First-principles data

LaRuC2 (Amm2)
functional: r²SCAN
magnetization M: 0.00 μ_B/atom

EuYBi (I4/mmm)
functional: r2SCAN+rVV10
maximum magnetic moment on an individual atom: 7.00 μ_B
volume magnetization μ_0M: 0.96 T
spin polarization ratio at the Fermi energy (absolute value): 63 %
min(E_non-FM) − E_FM: 59 meV per magnetic atom